First-principles data

monoclinic hafnium dioxide, C replacing O complexed with an O vacancy defect, charge +1, spin 1/2, on the O site with 4 Hf at a mean 2.20 Å and the O site with 3 Hf at a mean 2.08 Å, about C1 symmetry, nucleus: Hf with 5 O at 2.04 to 2.17 Å and 1 C at 2.16 Å, 2.16 Å from the atom with the most spin by DD-PBE0 on HSE06 geometries (remark: this charge is never the stable one; the isotropic part lacks core polarization) -> Hf-177 isotropic HFCC 20.3 MHz, ¹⁷⁷Hf dipolar HFC A_dip (A∥ = A_iso + 2A_dip) 4.33 MHz